Simulation summary

* FrAlH2 in Cmcm: DFT (r2SCAN) bandgap (r2SCAN, SOC not included) 1.06 eV
* RbTl<sub>2</sub>InCl<sub>4</sub> in P2/m: DFT (r2SCAN) bandgap (r2SCAN, SOC not included) 2.34 eV